Computed values

HSE06 predicts that GeRu2SiY(100) surface (space group I4mm, #107) (4.2 Å slab) has a DOS within ~0.2 eV of EF of 0.616 states/eV per atom. HSE06 predicts that a (100) slab of iron thallium selenide (Fe2TlSe2) (space group I4/mmm, #139) (5.4 Å slab) has a magnetic moment of 1.40 μB per atom. r2SCAN+D3(BJ)-ATM gives the (001) surface of TaNb4 (space group I4/m) (9.8 Å film) a surface energy γ of 2.76 J/m². GGA-PBEsol gives gold indium antimonide (Au4In3Sb) (space group Pmm2, #25) a ΔHf of -0.18 eV per atom.